Calculated properties

[HISS] Nb₂RuAg₃ (space group #194): lowest ω_opt(Γ) (< 0 if imaginary) = -96.04 1/cm
[r2SCAN] tetragonal cesium superoxide, (001) biaxial strain, ε = +1.2%: lowest ω_opt(Γ) (< 0 if imaginary) = 124.5 1/cm
[PET-OMat-S (machine-learned potential)] Fe5PtNi6 (space group Cmmm): lowest ω_opt(Γ) (< 0 if imaginary) = 121.1 1/cm
[MACE-MPA-0 (machine-learned potential)] TiWSi₄ (space group #129): lowest ω_opt(Γ) (< 0 if imaginary) = 87.30 1/cm
[PBEsol] Sr2LaTaO6 (space group R-3): lowest ω_opt(Γ) (< 0 if imaginary) = 76.99 1/cm
[PET-OMAD-S (machine-learned potential)] PbSnBeSe3 (space group I4mm): lowest ω_opt(Γ) (< 0 if imaginary) = -322.8 1/cm
[PBEsol] FeIr4In3 (space group P4/mmm): lowest ω_opt(Γ) (< 0 if imaginary) = 74.74 1/cm
[PET-OMat-S (machine-learned potential)] CsRb2MnO4 (space group I-4): lowest ω_opt(Γ) (< 0 if imaginary) = 17.17 1/cm